{"formula": "Y4Zn2Al", "sg": "R-3m", "xc": "DFT-PBEsol", "lowest zone-center optical phonon frequency (negative if imaginary) [cm-1]": 80.12}
{"formula": "CdZn5S4Te2", "sg": "R3", "xc": "Stillinger-Weber (force field)", "lowest zone-center optical phonon frequency (negative if imaginary) [cm-1]": 85.41}
{"formula": "AlPt2Cu5", "sg": "C2/m", "xc": "PET-OMat-S (machine-learned potential)", "lowest zone-center optical phonon frequency (negative if imaginary) [cm-1]": 69.75}
{"formula": "NiHgF6", "sg": "R-3", "xc": "WC", "lowest zone-center optical phonon frequency (negative if imaginary) [cm-1]": 102.5}
{"formula": "Ca2YTe3", "sg": "P-3m1", "xc": "MACE-MPA-0 (machine-learned potential)", "lowest zone-center optical phonon frequency (negative if imaginary) [cm-1]": 65.79}
{"formula": "Ba4BiO6", "sg": "R-3c", "xc": "MACE-MPA-0 (machine-learned potential)", "lowest zone-center optical phonon frequency (negative if imaginary) [cm-1]": -133.2}
{"formula": "Co3PdPt2", "sg": "Amm2", "xc": "EAM (force field)", "lowest zone-center optical phonon frequency (negative if imaginary) [cm-1]": 56.33}
{"formula": "Cs2Ag2HfS4", "sg": "C222", "xc": "PET-MAD-S 1.6 (machine-learned potential)", "lowest zone-center optical phonon frequency (negative if imaginary) [cm-1]": 26.07}
{"formula": "InAlSb2", "sg": "R3m", "case": "+2% biaxial strain in the (0001) plane, other dimensions held", "xc": "PET-OMAD-S (machine-learned potential)", "lowest zone-center optical phonon frequency (negative if imaginary) [cm-1]": 46.07}
{"formula": "SnO2", "sg": "P21/c", "xc": "DFT-PBEsol", "lowest zone-center optical phonon frequency (negative if imaginary) [cm-1]": -144.1}
{"formula": "Mo3W3Sn2", "sg": "R-3", "xc": "SevenNet-l3i5 (machine-learned potential)", "lowest zone-center optical phonon frequency (negative if imaginary) [cm-1]": 83.97}
{"formula": "In2AlP3", "sg": "Imm2", "xc": "AM05", "lowest zone-center optical phonon frequency (negative if imaginary) [cm-1]": 68.63}
{"formula": "RbZn4P3", "sg": "R-3m", "xc": "DFT-PBEsol", "lowest zone-center optical phonon frequency (negative if imaginary) [cm-1]": 43.63}
{"formula": "Ni2CuAl4", "sg": "C2/m", "xc": "DFT-PBEsol", "lowest zone-center optical phonon frequency (negative if imaginary) [cm-1]": 128.3}
{"formula": "Si4Ge3Sn", "sg": "Pmm2", "case": "+4.5% biaxial strain in the (010) plane, other dimensions held", "xc": "DFT (r2SCAN)", "lowest zone-center optical phonon frequency (negative if imaginary) [cm-1]": 80.77}
{"formula": "Cu4GeSb3", "sg": "Pm-3m", "xc": "PET-OMAD-S (machine-learned potential)", "lowest zone-center optical phonon frequency (negative if imaginary) [cm-1]": -38.61}